amorphous InGaZnO4 (cooled at 3 K/ps), O atom (bonded to 3 Ga; 3.73 Å from the defect) at interstitial H (charge -1; as a hydroxyl; nearest metals Ga at 2.4 Å, Zn at 2.5 Å, Ga at 2.5 Å, Zn at 2.7 Å and Zn at 2.8 Å) / r2SCAN (remark: such values missed their lab check; a learned potential made the glass; it may ionize in a larger cell; metals trap two of the electrons, and in HSE06 such forms are almost never as stable as charge +1; includes a lasting rearrangement of the glass) / ¹⁷O quadrupole coupling C_Q (eQV_zz/h): 5.26 MHz / electric-field-gradient (EFG) asymmetry η: 0.22
Al(100) slab, initially bare, with H surface coverage of 25.1 atoms per square nanometre, lateral cell area of 1.27 nm² / r²SCAN+rVV10 (remark: a rebuilt layer, which a real surface needn't reach; this method missed its lab check on level shifts) / work function: 4.37 eV / ΔΦ relative to the unmodified surface: -0.05 eV
gaseous BF2Br, name: bromodifluoroborane / ωB97X-D3(BJ) / ω_harm (mode 1 of 6, numbered by increasing wavenumber): 296 cm-1 / ω_harm (mode 2 of 6, numbered by increasing wavenumber): 353 cm-1 / ω_harm (mode 3 of 6, numbered by increasing wavenumber): 573 cm-1 / ω_harm (mode 4 of 6, numbered by increasing wavenumber): 636 cm-1 / ω_harm (mode 5 of 6, numbered by increasing wavenumber): 1225 cm-1 / ω_harm (mode 6 of 6, numbered by increasing wavenumber): 1443 cm-1
ethylene glycol adsorbed on α-cristobalite SiO2(101) with 4.9 single silanols per nm², coverage 0.61 per nm², intact / ωB97M-V//r²SCAN+rVV10 (remark: the same calculation in r2SCAN+rVV10 missed its lab check) / adsorption energy E_ads (negative = exothermic): -0.97 eV
polar orthorhombic (Pca21) ZrO2 with La on 6.25% of the cation sites, Ce on 3.12% of the cation sites and compensating vacancies on 1.56% of the O sites, stress-free, one quasi-random Zr29La2CeO63 cell / HSE06 (remark: not checked against measurements) / calculated band gap (counting any defect levels): 4.07 eV
isolated neutral Fe–Br diatomic system, lowest electronic state found, head-on collision, vs. center-of-mass energy / scalar-relativistic CCSD(T) (remark: not checked against measurements) / turning-point distance for a collision energy of 10 eV: 1.479 Å / turning-point distance for a collision energy of 30 eV: 1.270 Å / turning-point distance for a collision energy of 100 eV: 1.014 Å / turning-point distance for a collision energy of 300 eV: 0.794 Å / turning-point distance for a collision energy of 1000 eV: 0.566 Å
In-Ga-Zn oxide (amorphous, 3:2:1 metal atomic ratio), O atom (bonded to 2 In, 1 Ga and 1 Zn; 3.65 Å from the defect) at interstitial H (charge -1; as a hydroxyl; nearest metals Ga at 2.3 Å, Zn at 2.5 Å, Ga at 2.6 Å, In at 2.8 Å and In at 2.8 Å) / HSE06 on r²SCAN geometries (remark: such values missed their lab check; a learned potential made the glass; metals trap two of the electrons, and in HSE06 such forms are almost never as stable as charge +1; includes a lasting rearrangement of the glass) / ¹⁷O quadrupole coupling C_Q (eQV_zz/h): 3.26 MHz
4H-silicon carbide, Irᵢ defect, total magnetic moment 0 μB for q = +3 and 1 μB for q = +2 / r²SCAN + one-dimensional multiphonon theory with HSE06 coupling (remark: one charge is never the lowest (negative U); the carrier changes its orbital on the way; the repulsion is overstated; such values missed their lab check badly, and real capture can be far faster) / direct multiphonon hole capture cross-section at room temperature, charge state +2: 1.6e-21 cm²
[1-210](20-21) STGB of hcp Hf / r2SCAN (remark: this method missed its lab check) / σGB (grain boundary energy): 0.634 J m-2 / interfacial excess volume per unit area: 0.00 Å
monoclinic gallium oxide, v_Ga defect, charge -1, spin 1, on the Ga site with 4 O at a mean 1.84 Å, about C2h symmetry, nucleus: Ga with 6 O at 1.93 to 2.10 Å, 3.47 Å from the atom with the most spin, mean of 2 alike / r²SCAN on HSE06 geometries (remark: the isotropic part lacks core polarization; in a test radical the isotropic part was over 25% off the all-electron value) / A_iso(⁶⁹Ga): -1.77 MHz / anisotropic part (A∥ − a_iso)/2 of the ⁶⁹Ga hyperfine interaction: 0.21 MHz
H-passivated Ge(111) surface with one H bonded to each top-layer Ge, band of the bend of GeH bonded to three Ge (18 modes per cell), lateral cell size 1.2 nm² / r²SCAN+rVV10 / intensity-weighted band centre (harmonic): 567 cm-1 / harmonic wavenumber ν̃ of the deuterated analogue (D instead of H): 405 cm-1
Si(100)-(2×1) with every dimer capped by one OH and one H, the OH groups aligned on one side of the row, C atom (in C5H9N2, which has no bond to the surface; bonded to 3 H and N; C-N 1.45 Å) of reacted 1,3-dimethylimidazol-2-ylidene (turned into C5H9N2 (with H from the slab, with no bond to the surface)), surface coverage 0.85 nm⁻² / r²SCAN on r²SCAN+rVV10 geometries (remark: other products may be lower) / atoms-in-molecules (AIM) charge on C in the ground state: 0.31 e / QTAIM charge of C in the presence of the core hole, including the hole's charge: -0.78 e / extra electrons in the adsorbate's Bader volumes with the core hole relative to the ground state (overestimate of charge transfer): 0.09